compound, case, theory, remark, "reaction energy per molecule (from the uncoated surface and the gas, negative if favourable) [eV]", "reaction energy per area (from the uncoated surface and the gas, negative if favourable) [eV/nm²]", work function of the uncoated surface [eV]
clean Co(0001), "ordered monolayer of the phosphonic acid C12H27O3P (R-PO(OH)2 → RPO3H* + ½ H2, R = dodecyl), 4.76 molecules/nm², 1 per cell", rev-vdW-DF2, not checked against measurements, -2.53, -12.0, 5.23